First-principles data

According to DFT-HSE06, La<sub>4</sub>Ir<sub>4</sub>NiPd [C2/m, monoclinic] has a density of electronic states g(E) within roughly 0.4 eV on either side of the Fermi level of 0.428 states/eV per atom and a highest Γ-point phonon frequency of the simulation cell of 254.4 cm-1.
At the SevenNet-l3i5 (machine-learned potential) level, YNi<sub>3</sub>Au<sub>2</sub> [P6/mmm, hexagonal] shows an incompressibility of 130 GPa.
At the DFT-r2SCAN level, high-temperature barium germanate shows a static relative permittivity of 11.1.
At the PBEsol+D3 level, InGa<sub>2</sub>P<sub>3</sub> [I-4m2, tetragonal] (-2.4% biaxial strain parallel to (001)) shows an E<sub>strained</sub> − E<sub>unstrained</sub> of 9.740 meV atom⁻¹ and a mean in-plane normal stress in the tension-positive convention of -3.047 GPa.
According to RPA@r²SCAN, Ba<sub>2</sub>H<sub>3</sub>Br [P-3m1, trigonal] has a formation energy per atom of -1.17 eV atom⁻¹.
According to DFT-r2SCAN, lutetia (Lu<sub>2</sub>O<sub>3</sub>) [Pnma, orthorhombic] (fixed Y<sub>2</sub>O<sub>3</sub> cell) has a static relative permittivity of 49.8. Experimentally, unstrained Lu2O3 (Ia-3) has a static permittivity of 12.9 (polycrystal, 298 K).
At the DFT-r2SCAN level, ZnHfO<sub>3</sub> [R3c, rhombohedral] shows a density of 8.399 g/cm3, an average nearest-neighbor distance of 2.002 Å, a lattice constant a of 5.282 Å, a lattice constant c of 14.33 Å and a Hf-site bond length averaged over the 3 nearest neighbours of 2.048 Å.
At the DFT (LDA) level, SrAuBi [P6<sub>3</sub>/mmc, hexagonal] shows a lowest Γ-point phonon frequency excluding acoustic modes (imaginary reported as negative) of -40.37 cm-1.
According to DFT-r2SCAN, LaPtGe [P6<sub>3</sub>/mmc, hexagonal] has a volume per atom of 23.0 Å3/atom.
At the DFT-r2SCAN level, HfW<sub>2</sub>C<sub>2</sub> [Immm, orthorhombic] shows a formation energy per atom of -0.34 eV atom⁻¹.
According to optB88-vdW, CoNi2CuAl4 [Pmmm] has a formation energy per atom of -0.53 eV atom⁻¹.
According to GFN1-xTB (tight binding), Ti<sub>4</sub>TaC<sub>4</sub> [I4/m, tetragonal] has a Hill shear modulus of 132.9 GPa, an E<sub>VRH</sub> of 338.2 GPa, an elastic stiffness coefficient c<sub>11</sub> of 464.3 GPa, an elastic stiffness coefficient c<sub>12</sub> of 142.0 GPa, an elastic stiffness coefficient c<sub>13</sub> of 149.2 GPa and an elastic stiffness coefficient c<sub>33</sub> of 421.9 GPa.